Relaxed structures from a DFT study of S on O's site next to S on O's site in HfO2 (P21/c)

They can include metastable forms and reference structures, such as a clean host or a free molecule. Learned potentials proposed many of the starting structures, and made any amorphous part.

A periodic cell (Hf48O94S2, charge +2), relaxed in r2SCAN:
144
Lattice="-4.2421 10.3633 -5.2226 4.2421 10.3633 5.2226 11.0983 -5.1817 -5.2226" pbc="T T T"
Hf 7.622 7.712 -8.836
O 6.141 6.421 -7.934
O 6.611 3.849 -7.731
O 6.652 9.114 -7.731
O 8.421 1.746 -7.039
O 3.339 6.944 -6.987
O 8.405 7.029 -6.953
Hf -0.011 8.013 -6.766
Hf 5.032 2.806 -6.715
Hf 5.068 7.959 -6.722
Hf 7.289 0.187 -6.312
Hf 2.175 5.407 -6.303
Hf 7.315 5.376 -6.338
Hf 7.281 10.595 -6.289
O -0.953 9.763 -6.221
O 9.04 -0.848 -6.058
O 9.048 4.305 -6.094
O 9.027 9.514 -6.107
O 3.997 9.57 -6.086
O 3.911 4.344 -6.045
O 10.847 6.498 -5.365
O 11.046 -3.842 -5.277
O 5.727 1.347 -5.335
O 10.833 1.336 -5.314
O 0.601 6.518 -5.311
O 5.723 6.498 -5.331
O 10.749 11.618 -5.349
O 5.709 11.719 -5.318
O 1.329 8.96 -5.204
O 6.228 3.858 -5.13
O 6.225 9.012 -5.11
O 8.013 0.847 -4.406
O 2.922 6 -4.383
O 8.03 6.002 -4.426
O 2.839 11.137 -4.358
O 7.998 11.173 -4.391
Hf 9.779 4.972 -4.155
Hf 9.704 10.053 -4.168
Hf 0.144 10.28 -4.219
Hf 9.753 15.31 -4.155
Hf 9.721 -0.191 -4.139
Hf 4.671 4.968 -4.138
Hf 4.654 10.146 -4.116
S -1.517 8.445 -3.958
Hf 6.873 2.408 -3.727
Hf 11.982 2.377 -3.688
Hf 1.805 7.508 -3.687
Hf 6.853 7.527 -3.709
Hf 11.991 7.555 -3.698
S -2.219 10.38 -3.719
Hf 11.658 12.566 -3.713
Hf 6.853 12.736 -3.699
Hf 1.857 12.846 -3.687
O 8.628 3.442 -3.463
O 8.592 8.559 -3.453
O -1.594 13.65 -3.543
O 8.606 13.771 -3.463
O 8.622 -1.758 -3.439
O 3.499 3.426 -3.446
O 3.525 8.585 -3.446
O 3.567 13.812 -3.433
O 10.403 1.247 -2.714
O 5.322 1.279 -2.75
O 5.291 6.431 -2.712
O 10.423 6.427 -2.732
O 0.158 6.45 -2.707
O 10.264 11.507 -2.69
O 5.277 11.615 -2.712
O 0.32 11.684 -2.727
O 5.301 16.822 -2.714
O 5.833 -1.234 -2.553
O 0.677 3.94 -2.491
O 5.81 3.94 -2.516
O 10.925 3.932 -2.519
O 0.754 9.131 -2.511
O 5.802 9.107 -2.5
O 10.91 9.076 -2.525
O 0.67 14.316 -2.523
O 5.823 14.31 -2.499
O 7.635 1.781 -1.81
O 12.677 1.767 -1.763
O 2.479 6.929 -1.765
O 7.599 6.918 -1.786
O 12.737 6.93 -1.776
O 7.551 12.123 -1.77
O 2.533 12.155 -1.753
O 2.451 1.81 -1.698
O 2.469 17.341 -1.735
Hf 4.226 2.844 -1.555
Hf -0.874 2.796 -1.516
Hf 9.361 2.835 -1.533
Hf -0.88 7.933 -1.453
Hf 4.24 7.981 -1.516
Hf 9.33 7.98 -1.526
Hf -0.886 13.148 -1.54
Hf 4.265 13.177 -1.494
Hf 1.386 0.155 -1.168
Hf 6.539 0.233 -1.203
Hf 1.331 5.389 -1.077
Hf 6.448 5.398 -1.082
Hf 11.558 5.404 -1.102
Hf 1.376 10.604 -1.075
Hf 6.433 10.565 -1.077
Hf 1.321 15.757 -1.088
O 13.294 4.371 -0.861
O 8.182 4.34 -0.823
O 3.078 4.376 -0.845
O 3.09 9.529 -0.833
O 8.18 9.527 -0.838
O 3.063 14.724 -0.831
O 4.988 1.424 -0.18
O 4.86 6.512 -0.094
O 9.985 6.525 -0.111
O 4.872 11.701 -0.087
O 0.217 3.882 0.121
O 5.368 3.876 0.106
O 10.495 3.858 0.101
O 0.255 9.012 0.094
O 5.372 9.013 0.113
O 10.48 9.025 0.089
O 0.228 14.17 0.08
O 5.352 14.211 0.129
O 0.153 19.284 0.062
O 7.171 6.011 0.844
O 12.296 6.036 0.82
O 2.054 11.194 0.838
O 2.025 5.985 0.863
O 7.151 11.195 0.868
O 1.941 16.313 0.879
Hf 3.788 4.97 1.079
Hf 8.939 4.997 1.078
Hf 3.799 10.146 1.083
Hf 8.901 10.156 1.083
Hf 3.757 15.325 1.094
Hf 6.018 7.546 1.522
Hf 11.119 7.568 1.513
Hf 5.997 12.746 1.538
O 2.636 8.601 1.768
O 7.766 8.581 1.756
O 2.645 13.768 1.788
O 4.428 6.442 2.508
O 4.442 11.601 2.52
O 4.953 9.113 2.709
Hf 3.324 7.973 3.671

A periodic cell (Hf48O94S2), relaxed in r2SCAN:
144
Lattice="-4.2421 10.3633 -5.2226 4.2421 10.3633 5.2226 11.0983 -5.1817 -5.2226" pbc="T T T"
Hf 7.798 7.604 -8.973
O 6.198 6.398 -7.944
O 6.592 9.196 -7.787
O 6.632 3.872 -7.713
O 8.463 1.75 -6.988
O 3.368 6.916 -7.012
Hf 5.039 2.767 -6.752
Hf 5.116 7.965 -6.773
Hf 0 7.996 -6.749
S 9.424 10.026 -6.673
S 8.303 7.336 -6.489
Hf 7.112 10.679 -6.355
Hf 7.3 0.207 -6.313
Hf 2.199 5.397 -6.311
Hf 2.202 10.564 -6.32
Hf 7.179 5.221 -6.235
O 9.049 -0.84 -6.061
O 9.016 4.347 -6.056
O 3.938 9.504 -6.07
O 3.923 4.323 -6.043
O -1.179 9.521 -6.043
O 10.859 -3.812 -5.325
O 5.721 1.323 -5.342
O 10.838 1.337 -5.324
O 0.63 6.521 -5.331
O 5.665 6.49 -5.309
O 10.944 6.469 -5.319
O 0.634 11.694 -5.342
O 5.653 11.759 -5.31
O 10.936 11.812 -5.258
O 6.17 3.79 -5.088
O 1.127 9.021 -5.118
O 6.211 9.07 -5.14
O 7.994 0.811 -4.379
O 2.901 6.01 -4.376
O 2.927 11.176 -4.401
O 8.002 11.176 -4.421
O -2.229 11.139 -4.321
Hf 9.748 -0.207 -4.157
O 7.898 5.82 -4.203
Hf 4.629 4.968 -4.1
Hf 9.738 4.977 -4.131
Hf -0.449 10.137 -4.148
Hf 4.649 10.122 -4.125
Hf 9.79 10.206 -4.131
Hf 9.767 15.343 -4.135
Hf 6.907 7.545 -3.752
Hf 1.826 12.748 -3.769
Hf 6.856 2.352 -3.677
Hf 11.973 2.413 -3.689
Hf 12.022 7.54 -3.683
Hf 1.755 7.554 -3.691
Hf 6.854 12.744 -3.714
Hf 12.006 12.762 -3.681
O -1.422 13.562 -3.639
O 8.607 -1.774 -3.466
O 8.618 3.374 -3.471
O 8.641 8.622 -3.526
O 3.56 13.768 -3.481
O 8.597 13.788 -3.462
O 3.483 3.429 -3.413
O -1.59 8.604 -3.433
O 3.491 8.607 -3.434
O 5.286 1.244 -2.719
O 10.343 1.298 -2.732
O 0.188 6.438 -2.708
O 5.292 6.441 -2.715
O 10.404 6.469 -2.739
O 0.278 11.57 -2.749
O 5.288 11.6 -2.715
O 10.396 11.608 -2.717
O 5.302 16.799 -2.724
O 0.877 14.322 -2.564
O 5.813 -1.258 -2.512
O 0.699 3.94 -2.496
O 5.787 3.929 -2.499
O 10.861 3.996 -2.538
O 0.694 9.093 -2.497
O 5.808 9.092 -2.522
O 10.921 9.122 -2.518
O 5.812 14.291 -2.505
O 7.577 1.767 -1.761
O 2.487 6.945 -1.766
O 7.584 6.986 -1.791
O 12.714 6.951 -1.774
O 2.477 12.132 -1.772
O 7.576 12.094 -1.81
O 2.526 17.296 -1.783
O 2.475 1.756 -1.742
O 12.496 2.02 -1.695
Hf -0.491 13.086 -1.563
Hf -0.874 2.817 -1.525
Hf 4.214 2.821 -1.494
Hf 9.307 2.857 -1.54
Hf -0.887 7.985 -1.514
Hf 4.253 7.96 -1.527
Hf 9.336 7.999 -1.549
Hf 4.229 13.172 -1.519
Hf 1.314 0.208 -1.065
Hf 1.335 5.411 -1.077
Hf 6.431 5.417 -1.105
Hf 11.55 5.414 -1.096
Hf 1.399 10.517 -1.076
Hf 6.422 10.562 -1.095
Hf 1.345 15.811 -1.08
O 8.177 4.383 -0.856
O 13.327 4.418 -0.857
O 8.18 9.537 -0.853
O 3.083 4.392 -0.829
O 3.114 9.509 -0.822
O 3.081 14.719 -0.837
O 4.864 6.512 -0.099
O 9.974 6.534 -0.127
O 4.862 11.695 -0.104
O 0.269 3.86 0.1
O 5.386 3.854 0.086
O 10.481 3.87 0.091
O 0.243 9.02 0.095
O 5.391 9.021 0.109
O 10.469 9.024 0.094
O 0.32 14.186 0.119
O 5.371 14.197 0.109
O 0.241 19.432 0.128
O 7.182 6.038 0.815
O 12.265 6.02 0.826
O 7.166 11.216 0.819
O 2.079 16.395 0.841
O 2.027 6.018 0.882
O 2.095 11.182 0.851
Hf 3.77 4.961 1.136
Hf 8.914 4.985 1.076
Hf 3.824 10.142 1.11
Hf 8.899 10.151 1.076
Hf 3.802 15.331 1.086
Hf 6.021 7.558 1.519
Hf 11.115 7.56 1.515
Hf 6.004 12.735 1.537
O 2.64 8.597 1.77
O 7.748 8.636 1.793
O 2.653 13.791 1.78
O 4.489 6.502 2.496
O 4.435 11.623 2.514
O 4.92 9.123 2.739
Hf 3.311 8 3.709

A periodic cell (Hf48O94S2, charge -1, net moment 1 μB), relaxed in r2SCAN:
144
Lattice="-4.2421 10.3633 -5.2226 4.2421 10.3633 5.2226 11.0983 -5.1817 -5.2226" pbc="T T T"
Hf 7.807 7.602 -8.969
O 6.186 6.397 -7.945
O 6.59 9.196 -7.787
O 6.634 3.874 -7.709
O 8.466 1.74 -6.988
O 3.368 6.915 -7.008
Hf 5.124 7.961 -6.769
Hf 5.042 2.772 -6.747
Hf -0.009 7.993 -6.743
S 9.434 10.011 -6.671
S 8.299 7.33 -6.493
Hf 7.128 10.677 -6.357
Hf 7.298 0.208 -6.308
Hf 2.196 5.4 -6.302
Hf 2.201 10.562 -6.32
Hf 7.178 5.226 -6.225
O 9.042 -0.848 -6.054
O 3.938 9.495 -6.073
O 3.919 4.325 -6.037
O 8.992 4.324 -6.036
O -1.183 9.516 -6.037
O 10.858 -3.815 -5.327
O 5.718 1.321 -5.339
O 10.834 1.328 -5.324
O 0.623 6.523 -5.326
O 5.65 6.49 -5.3
O 0.636 11.692 -5.341
O 5.658 11.757 -5.319
O 10.934 11.816 -5.254
O 10.809 6.41 -5.24
O 6.159 3.788 -5.08
O 1.126 9.023 -5.114
O 6.211 9.069 -5.135
O 7.989 0.804 -4.374
O 2.895 6.015 -4.367
O 2.942 11.18 -4.436
O 8.001 11.179 -4.426
O -2.232 11.135 -4.32
Hf 9.749 -0.209 -4.155
O 7.878 5.813 -4.184
Hf 4.624 4.972 -4.092
Hf 9.731 4.973 -4.107
Hf -0.445 10.136 -4.134
Hf 4.65 10.122 -4.128
Hf 9.786 10.205 -4.121
Hf 9.77 15.344 -4.133
Hf 1.84 12.74 -3.76
Hf 6.85 2.349 -3.675
Hf 11.971 2.413 -3.694
Hf 6.9 7.542 -3.743
Hf 12 7.541 -3.701
Hf 1.744 7.563 -3.677
Hf 6.859 12.745 -3.72
Hf 12.007 12.76 -3.676
O -1.424 13.56 -3.657
O 8.605 -1.774 -3.461
O 8.605 3.351 -3.461
O 8.632 8.621 -3.512
O 3.575 13.782 -3.501
O 8.603 13.79 -3.458
O 3.48 3.429 -3.407
O -1.599 8.609 -3.423
O 3.483 8.615 -3.428
O 0.281 11.573 -2.759
O 5.28 1.24 -2.716
O 10.346 1.296 -2.733
O 0.184 6.435 -2.705
O 5.283 6.442 -2.706
O 10.392 6.469 -2.698
O 5.323 11.6 -2.732
O 10.396 11.612 -2.712
O 5.298 16.8 -2.714
O 0.903 14.31 -2.558
O 5.806 -1.264 -2.507
O 0.694 3.937 -2.493
O 5.782 3.927 -2.493
O 10.858 3.992 -2.526
O 0.681 9.102 -2.491
O 5.802 9.093 -2.514
O 10.908 9.123 -2.497
O 5.828 14.299 -2.508
O 2.61 12.055 -1.877
O 7.571 1.763 -1.76
O 2.478 6.949 -1.759
O 12.716 6.942 -1.782
O 7.575 6.992 -1.779
O 7.585 12.095 -1.807
O 2.523 17.285 -1.782
O 2.473 1.755 -1.738
O 12.497 2.021 -1.695
Hf -0.882 2.812 -1.529
Hf 4.212 2.821 -1.486
Hf 9.301 2.853 -1.537
Hf -0.884 7.996 -1.503
Hf 4.232 7.983 -1.514
Hf 9.333 7.997 -1.538
Hf -0.468 13.059 -1.518
Hf 4.242 13.17 -1.541
Hf 1.312 0.207 -1.064
Hf 1.332 5.409 -1.073
Hf 6.421 5.422 -1.099
Hf 11.547 5.418 -1.092
Hf 1.366 10.606 -1.055
Hf 6.422 10.567 -1.096
Hf 1.336 15.797 -1.076
O 8.178 4.392 -0.863
O 13.324 4.416 -0.852
O 3.084 4.396 -0.831
O 3.099 9.52 -0.812
O 8.176 9.539 -0.844
O 3.071 14.695 -0.828
O 4.859 6.521 -0.092
O 9.974 6.539 -0.11
O 4.873 11.701 -0.107
O 0.266 3.857 0.101
O 5.385 3.858 0.088
O 10.481 3.871 0.092
O 0.228 9.007 0.108
O 5.391 9.026 0.115
O 10.464 9.023 0.106
O 5.377 14.205 0.117
O 0.241 19.433 0.131
O 0.289 14.22 0.168
O 7.181 6.044 0.815
O 12.265 6.022 0.828
O 2.091 11.201 0.846
O 7.168 11.22 0.823
O 2.082 16.399 0.838
O 2.026 6.017 0.883
Hf 3.771 4.947 1.15
Hf 8.918 4.992 1.074
Hf 3.813 10.142 1.096
Hf 8.894 10.148 1.082
Hf 3.797 15.324 1.088
Hf 6.012 7.556 1.522
Hf 11.114 7.56 1.525
Hf 6 12.736 1.537
O 2.635 8.601 1.775
O 7.74 8.636 1.799
O 2.642 13.796 1.785
O 4.485 6.497 2.501
O 4.433 11.623 2.51
O 4.917 9.121 2.74
Hf 3.309 8 3.713
